Computed values

When one added water molecule (whole or as two hydroxyls) in amorphous In-Ga oxide (In:Ga = 2:1) (charge 0, as two hydroxyls, with O bonded to Ga at 1.88 Å, Ga at 1.98 Å, and O bonded to In at 2.14 Å, In at 2.20 Å) is calculated with r2SCAN meta-GGA (remark: a learned potential made the glass), the highest harmonic wavenumber of the defect's atoms, with the host held is 3283 cm-1 and the mean Bader charge of that O is -1.28 e.
When the reaction Hf(NMe2)4 → Hf(NMe2)3* + NMe2* (Hf(NMe2)4 = tetrakis(dimethylamido)hafnium) at a full inhibitor layer of 1,3-diisopropylimidazol-2-ylidene (bound by IiPr → C9H15N2* + ½ H2; 1.3 per nm²) on W (110), bare (A = 1.48 nm², P = 10 Pa) is calculated with transition-state theory on rev-vdW-DF2//r²SCAN+rVV10 (remark: not checked against measurements; from a constrained structure, not a true saddle; the top may be a constrained point on the way into the layer; with estimated vibrations), the log10 of the rate constant of the reaction from the adsorbed state in s⁻¹ (250 °C) is 0.1.
We ran PBEsol at r²SCAN's lattice on a defect pair of an O self-interstitial and H at an interstitial site (O_i–H_i) in beta-gallium oxide (C2/m, No. 12) (charge -1, C1 but nearly Cs symmetry, local vibrational mode: the 2nd highest of 5, a bend or wag of H across its bond to O) and found that its harmonic wavenumber is 1100 cm-1.
When the neutral complex [Sn(OH)2(H2O)] in water (distorted trigonal pyramidal, singlet) is calculated with ωB97M-V/SMD//B3LYP-D4 with no outer waters, the HOMO energy is -8.997 eV, the LUMO energy (may be a diffuse state) is 0.815 eV, the continuum solvation energy is -107.4 kJ/mol and the dipole moment is 7.60 D.
We ran HSE06 hybrid DFT on Zr7As4 (C2/m) (r2SCAN structure, axes b < c < a) and found that its mean Fermi velocity is 3.01 ×10⁵ m/s.
We ran harmonic transition-state theory on r²SCAN+rVV10//rev-vdW-DF2 on the reaction AlH(CH3)2Br* → AlH(CH3)2* + Br* on Al/Sc-terminated Al3Sc(111) (remark: the same calculation in rev-vdW-DF2 missed its lab check on barriers; no saddle, as the path falls straight to the products) and found that its log10 of the forward rate constant in s⁻¹ (200 °C) is 12.2, its log10 of the forward rate constant in s⁻¹ (300 °C) is 12.1, its log10 of the forward rate constant in s⁻¹ (400 °C) is 12.0 and its log10 of the backward rate constant in s⁻¹ (300 °C, per site at unit coverages) is 9.7.
When the aqueous cleavage of the Si-O bond of Si(OSiH3)F2-OSiH3 (a cluster model of SiO2) by F⁻ (3 further explicit waters, etchant at 1 mol/L, associative path) is calculated with r²SCAN-D4/SMD//B3LYP-D4 (remark: this method missed its lab check), the Gibbs energy barrier at 25 °C (largest rise from the reactants or any minimum reached first) is 41.0 kJ/mol and the log10 of the Eyring rate per bond in s⁻¹ (25 °C, 1 mol/L of etchant) is 5.6.
We ran a collision-limit estimate on ωB97M-V//PBE0-D3(BJ) on the gas-phase reaction GaH2F → GaHF + H (remark: not checked against measurements) and found that its log10 of an upper bound on the high-pressure rate constant in s⁻¹ (200 °C) is -19.3, its log10 of an upper bound on the high-pressure rate constant in s⁻¹ (300 °C) is -13.0 and its log10 of an upper bound on the high-pressure rate constant in s⁻¹ (400 °C) is -8.5.
We ran harmonic transition-state theory on rev-vdW-DF2 on the reaction Me-amd* → CH3NC(CH3)NCH2* + H* on Ni-terminated δ-Ni2Si(100) (axes b < a < c) (Me-amd: N,N'-dimethylacetamidinate) (remark: this method missed its lab check on barriers) and found that its log10 of the forward rate constant in s⁻¹ (200 °C) is 5.5, its log10 of the forward rate constant in s⁻¹ (300 °C) is 6.8, its log10 of the forward rate constant in s⁻¹ (400 °C) is 7.8 and its log10 of the backward rate constant in s⁻¹ (300 °C, per site at unit coverages) is 7.1.
When the gas-phase dissociative ionization e⁻ + WO2Cl → WO2⁺ + Cl + 2 e⁻ is calculated with CCSD(T)//ωB97X-D3(BJ) (remark: not checked against measurements; some of this molecule's thresholds have a large triples correction), the thermochemical threshold energy at 0 K is 13.44 eV.
We ran LAK on r²SCAN geometries on a Zn atom (bonded to 4 O at 1.92 to 2.09 Å) in non-crystalline Ga-Zn oxide of metal composition Ga:Zn = 2:1 (pristine, quenched model 1) (remark: such values missed their lab check; a learned potential made the glass) and found that its quadrupole coupling C_Q of ⁶⁷Zn is 25.5 MHz.
We ran DD-r²SCAN on a defect pair of N at a substitutional site and Ge at a substitutional site (N_Si–Ge_Si) in diamond cubic silicon (energetically preferred configuration in each charge state) and found that its lowest principal value of the elastic dipole (positive if it expands the crystal) (charge -1, Fermi level at the valence band top) is -19.3 eV, its middle principal value of the elastic dipole (positive if it expands the crystal) (charge -1, Fermi level at the valence band top) is -19.3 eV and its highest principal value of the elastic dipole (positive if it expands the crystal) (charge -1, Fermi level at the valence band top) is 2.0 eV.
When the band of the C-C stretch of CH bonded to two C and Hf (the higher in wavenumber of 2 such; 2 modes per cell) at the reacting site before the step O-H* + O-Hf(C5H5)(NMe2)2* → (O)2Hf(C5H5)(NMe2)* + HNMe2 (earlier: HfCp(NMe2)3 binds at O-H and loses NMe2 as HNMe2) on a-SiO2 terminated by OH at an areal density of 4.1 nm⁻² (1.5 nm² supercell) is calculated with r²SCAN+rVV10 (remark: not checked against measurements; one small patch, and a learned potential made the glass), the infrared intensity (per cell, field normal to the surface) is 0.0 km/mol.
We ran r2SCAN meta-GGA on a Ga atom (neighbours O at 1.82, 1.83 and 1.86 Å; nearest metal Zn at 2.84 Å; 1.65 Å from the defect) with the most spin in its sphere at an O vacancy (charge +1; the missing O was bonded to 1 In, 1 Ga and 1 Zn; nearest metals Ga at 1.6 Å, Zn at 1.7 Å, In at 2.3 Å, Zn at 3.4 Å and In at 3.5 Å) in a-InGaZnO (In:Ga:Zn = 5:1:3) (remark: not checked against measurements; a learned potential made the glass; it may ionize in a larger cell; this method's Ga and In couplings were 30 to 70% too small in two measured radicals; the isotropic part lacks core polarization; this form is never the stable one in HSE06) and found that its isotropic ⁶⁹Ga hyperfine coupling is 1157 MHz, its principal ⁶⁹Ga hyperfine value (smallest in size) is 1095 MHz, its principal ⁶⁹Ga hyperfine value (middle in size) is 1097 MHz and its principal ⁶⁹Ga hyperfine value (largest in size) is 1278 MHz.
We ran HSE06 hybrid DFT on K at an interstitial site (K_i) in wurtzite gallium nitride (P63mc, No. 186) (each chemical potential set to the energy per atom of the pure element) (remark: a lower state may be missing; not checked against measurements) and found that its formation energy with Fermi level in mid gap is 7.61 eV, its most stable charge with Fermi level in mid gap is 1 e and its formation energy with Fermi level at valence band top (charge +1) is 6.00 eV.
We ran DD-PBE0 on HSE06 geometries on a defect pair of H at an interstitial site and a vacant B site (H_i–Vac_B) in h-boron nitride (at the measured lattice, charge 0, spin 1, about C2v symmetry, nucleus: B with 3 N at 1.44 to 1.45 Å, 3.7 Å from the atom with the most spin, mean of 2 alike) and found that its isotropic ¹¹B hyperfine coupling a is 4.65 MHz, its axial ¹¹B hyperfine coupling b (A∥ = a + 2b) is 0.78 MHz, its quadrupole coupling eQVzz/h of ¹¹B is 3.72 MHz and its net spin on the atom (in its Voronoi cell) is 0.008 electrons.